Computed values

formula & case & functional & result \\
\hline
solid Fe(C9H12Br)2 (C9H12Br has SMILES CC(C)(C)[c-]1ccc(Br)c1) & molecular crystal, space group P21/c, 4 formula units per primitive cell & rev-vdW-DF2 & average Fe–C bond length 2.038 Å; closest approach of carbon and hydrogen atoms in different molecules 2.69 Å; closest approach of bromine and hydrogen atoms in different molecules 2.89 Å; nearest H–H distance between neighbouring molecules 2.25 Å \\
solid Fe(C14H15)(C5Me5) (C14H15 has SMILES Cc1c2c(c(C)[c-]3cccc13)CCC2) & molecular crystal, space group P-1, 2 formula units per primitive cell & rev-vdW-DF2 & average Fe–C bond length 2.045 Å; closest approach of carbon and hydrogen atoms in different molecules 2.57 Å; nearest H–H distance between neighbouring molecules 2.12 Å; nearest C–C distance between neighbouring molecules 3.40 Å \\